Calculated properties

Task: estimate the r²SCAN+rVV10 result for tetragonal CdBeTe<sub>2</sub> (I-42d).
Answer: density 5.63 g/cm³ and cohesive energy 3.03 eV/atom

Task: estimate the r²SCAN+rVV10 result for hexagonal ordered GaSb<sub>0.75</sub>As<sub>0.25</sub> (P6<sub>3</sub>mc).
Answer: density 5.55 g/cm³, energy above competing phases 28 meV/atom and cohesive energy 3.17 eV/atom

Task: estimate the r2SCAN result for monoclinic ordered CoSn<sub>0.5</sub>Ge<sub>0.5</sub> (P2<sub>1</sub>/c).
Answer: density 8.69 g/cm³, energy above competing phases 83 meV/atom and cohesive energy 4.09 eV/atom

Q: What does r²SCAN+rVV10 give for monoclinic bismuth diselenide (C2/m)?
A: The density is 7.30 g/cm³, the energy above competing phases is 15 meV/atom and the cohesive energy is 3.00 eV/atom.

When SmTaO4 (C2/c) is measured, the density is 8.55 g/cm³ (X-ray diffraction).
Task: estimate the r2SCAN result for M-samarium orthotantalate.
Answer: density 8.49 g/cm³ and energy above competing phases 5 meV/atom

Q: What does r2SCAN give for rhombohedral ordered CsIn<sub>0.5</sub>Ga<sub>0.5</sub>F<sub>3</sub> (R-3m)?
A: The density is 4.50 g/cm³, the energy above competing phases is 69 meV/atom and the cohesive energy is 3.95 eV/atom.

Q: What does r2SCAN give for monoclinic BaSrSiO<sub>4</sub> (P2<sub>1</sub>/c)?
A: The density is 5.09 g/cm³, the energy above competing phases is -13 meV/atom and the cohesive energy is 6.13 eV/atom.

Q: What does r²SCAN+rVV10 give for PtBr2F2 (P21/c)?
A: The density is 6.63 g/cm³, the energy above competing phases is 36 meV/atom and the cohesive energy is 3.05 eV/atom.

Task: estimate the r²SCAN+U result for monoclinic Sc<sub>7</sub>IrMo<sub>8</sub>O<sub>32</sub> (P2).
Answer: density 5.41 g/cm³ and energy above competing phases 47 meV/atom

Experimentally, VO (Fm-3m) has a density of 5.758 g/cm³ and a cohesive energy of 1195 kJ/mol, or 6.193 eV per atom (heats of formation).
Q: What does r2SCAN give for cubic vanadium(II) oxide (Fm-3m)?
A: The density is 5.60 g/cm³ and the cohesive energy is 5.96 eV/atom.

Q: What does r²SCAN+rVV10 give for rhombohedral ordered GeTe<sub>0.75</sub>Se<sub>0.25</sub> (R3m)?
A: The density is 5.92 g/cm³, the energy above competing phases is 47 meV/atom and the cohesive energy is 3.37 eV/atom.

As measured, Pd2B (orthorhombic, Pnnm) has a density of 9.93 g/cm³ (theoretical density).
Q: What does r2SCAN give for trigonal Pd<sub>2</sub>B (P-3m1)?
A: The density is 9.68 g/cm³, the cohesive energy is 4.98 eV/atom and the states at Fermi level is 0.296 per eV per atom.

Q: What does r2SCAN give for rhombohedral Be<sub>7</sub>Al<sub>2</sub>C<sub>2</sub>N<sub>4</sub> (R-3c)?
A: The density is 2.80 g/cm³, the energy above competing phases is 98 meV/atom and the cohesive energy is 5.40 eV/atom.

Q: What does r2SCAN give for orthorhombic LaTi<sub>3</sub>NbN<sub>5</sub> (Pmmn)?
A: The density is 6.50 g/cm³, the energy above competing phases is 114 meV/atom, the cohesive energy is 6.47 eV/atom and the states at Fermi level is 0.37 per eV per atom.

Q: What does LDA give for Ta3WSi4As4 (P4mm)?
A: The density is 10.28 g/cm³, the energy above competing phases is 49 meV/atom and the states at Fermi level is 0.27 per eV per atom.

Q: What does r²SCAN+U give for triclinic Mg<sub>3</sub>Mo<sub>7</sub>O<sub>24</sub> (P-1)?
A: The density is 3.28 g/cm³ and the energy above competing phases is 81 meV/atom.